Computed values

Calculations on NbNiCd (F-43m) with DFT (r2SCAN) yield a DOS within ~0.2 eV of E<sub>F</sub> of 1.514 states/eV per atom, a mean carrier speed at the Fermi energy of 2.216 10⁵ m/s, an isotropically averaged Drude plasma energy of 4.186 eV and an orientationally averaged ρλ figure of merit of 8.862 10⁻¹⁶ Ω m².
With PET-OMat-S (machine-learned potential), we obtain for Mg<sub>3</sub>Cd<sub>2</sub>ZnTe<sub>6</sub> (P-4m2) (remark: without LO-TO splitting) a highest phonon wavenumber at q = 0 (without LO–TO splitting) of 276 cm-1.
Calculations on CdTe (uniaxial [001] strain of +1%) with DFT (r2SCAN) yield a crystal density of 5.641 g/cm^3, a mean NN distance of 2.842 angstrom, a minimum first-shell distance around Te of 2.842 angstrom, a distance from Te to its farthest first-shell neighbor of 2.842 angstrom and an average strain perpendicular to the loading direction of -0.404 %. In the lab, unstrained CdTe (cubic, F-43m) shows a density of 5.85 g/cm³.
Calculations on Nb<sub>5</sub>Cr (Cmmm) ((010) biaxial strain, ε = -1.2%) with SevenNet-l3i5 (machine-learned potential) (remark: without LO-TO splitting) yield a highest phonon wavenumber at q = 0 (without LO–TO splitting) of 241 cm-1.
Calculations on ReAlSn (I4mm) with PET-OMat-S (machine-learned potential) yield a K<sub>0</sub> of 154 GPa.
With PBEsol+D3, we obtain for Mg<sub>7</sub>Ga (Fm-3m) an average volume per atom of 20.8 A^3/atom.
With DFT-PBEsol, we obtain for Be<sub>2</sub>Zn<sub>3</sub>SSe<sub>4</sub> (R3m) a static dielectric constant ε<sub>0</sub> of 9.1.
Calculations on Zn<sub>3</sub>Au<sub>4</sub>Sn (Im-3m) with hybrid DFT (HSE06) yield a DOS within ~0.2 eV of E<sub>F</sub> of 0.252 states/eV per atom.
Calculations on Hf<sub>3</sub>Sn<sub>2</sub>S<sub>5</sub>Se<sub>5</sub> (P3m1) with rVV10 yield an average volume per atom of 24.7 A^3/atom.
With DFT-PBEsol, we obtain for LaAu2ZnSi2 (P-3m1) a calculated E<sub>gap</sub> of 0.00 eV.
With PET-MAD-S 1.6 (machine-learned potential), we obtain for Ga<sub>5</sub>N<sub>4</sub>Sb (Imm2) a polycrystalline shear modulus in the Voigt-Reuss-Hill approximation of 71.19 GPa, a modulus of elasticity (Hill average) of 179.9 GPa, a ν (Hill average) of 0.263, a polycrystalline P-wave velocity of 5.909 km s⁻¹, a polycrystalline shear wave velocity of 3.349 km s⁻¹ and a Debye characteristic temperature from elastic data of 462.6 K.
Calculations on Zr<sub>3</sub>Ti<sub>3</sub>Ge<sub>2</sub>Sb (P-62m) with DFT-PBEsol yield a lowest optical phonon frequency at Γ (imaginary shown as negative) of 107.3 cm-1.
With DFT (r2SCAN), we obtain for BaY3Pd (Pm-3m) a crystal density of 4.790 g/cm^3, a mean NN distance of 3.040 angstrom, a lattice parameter along the a axis of 5.614 angstrom and an average of the 2 shortest interatomic distances from the Y site of 2.807 angstrom.
With WC, we obtain for Ti<sub>5</sub>Ag<sub>3</sub> (P-4m2) a DOS within ~0.2 eV of E<sub>F</sub> of 1.296 states/eV per atom, a spin polarization near E<sub>F</sub> of 19.58 % and a largest single-site spin moment (m<sub>max</sub>) of 0.529 Bohr magnetons.
Calculations on ordered AlP<sub>0.5</sub>Sb<sub>0.5</sub> (Pmc2<sub>1</sub>) (ε = +2.4% along [001], all other strain components zero) with DFT-PBEsol yield a strain energy of 5.886 meV atom⁻¹ and a longitudinal stress in uniaxial tension (+) or compression (−) of 3.170 GPa.
With MACE-MPA-0 (machine-learned potential), we obtain for Ca<sub>3</sub>SbBr<sub>3</sub> (Pm-3m) a polycrystalline shear modulus in the Voigt-Reuss-Hill approximation of 21.36 GPa, a modulus of elasticity (Hill average) of 52.78 GPa, an elastic stiffness constant C<sub>11</sub> of 78.69 GPa, an elastic stiffness constant C<sub>12</sub> of 10.50 GPa, an elastic stiffness constant C<sub>44</sub> of 15.48 GPa and a ν (Hill average) of 0.235.